BiInLuRh₂ (space group I4mm) by PET-OMat-S (machine-learned potential) -> energy of formation -0.3 eV per atom
La₂MoSbTe₂ (space group P-4m2) by PBE -> energy of formation -0.6 eV per atom
N₂NbTi (space group C2/m) by PET-MAD-S 1.6 (machine-learned potential) -> energy of formation -1.6 eV per atom
ClSbTa (space group P3m1) by LDA (remark: doubtful: it includes the strain energy of another functional's geometry) -> energy of formation -0.5 eV per atom
Ga₂P₂Sr (space group P6₃/mmc) by vdW-DF-C09 -> energy of formation -0.7 eV per atom
HgLi₄Na₂Pb (space group P4/mmm) by SCAN -> energy of formation -0.3 eV per atom
Ni₃S₄ (space group Fd-3m) by LDA (remark: doubtful: it includes the strain energy of another functional's geometry) -> energy of formation -0.6 eV per atom [experimental value: formation enthalpy -301.11 kJ/mol, or -0.44583 eV/atom (298 K)]
LiInTe2 (space group Fd-3m) by r2SCAN (remark: doubtful: it includes the strain energy of another functional's geometry) -> energy of formation -0.7 eV per atom
Cu₂GaInO₄ (space group P-3m1) by MACE-MPA-0 (machine-learned potential) -> energy of formation -1.3 eV per atom
Sn2SSe3 (space group C2) by SCAN (remark: doubtful: it includes the strain energy of another functional's geometry) -> energy of formation -0.3 eV per atom
NaS (space group P6₃/mmc) by PET-MAD-S 1.6 (machine-learned potential) -> energy of formation -0.4 eV per atom [experimental value: Na2S2 (P-62m): formation enthalpy -94.9 kcal/mol (298 K)]
Ga₅InN₆ (space group R3) by MACE-MPA-0 (machine-learned potential) -> energy of formation -0.4 eV per atom